Simulation summary

With r2SCAN meta-GGA, we obtain for an O atom (bonded to 1 In, 1 Ga and 1 Zn; 2.96 Å from the defect) at an O vacancy (charge +2; the missing O was bonded to 3 In and 1 Zn; nearest metals In at 2.4 Å, In at 2.6 Å, Zn at 2.8 Å, In at 3.2 Å and Zn at 3.3 Å) in amorphous InGaZnO4 with a low mass density of 5.24 g cm⁻³ (remark: not checked against measurements; a learned potential made the glass; includes a lasting rearrangement of the glass; without the cell's charged background, about 0.2 eV higher per unit of positive charge; with the core hole its sign may differ) an initial-state O 1s binding-energy shift (relative to its element's mean in the defect-free film) of -0.34 eV and an initial-state O 1s binding-energy shift (relative to the same atom without the defect) of 0.02 eV.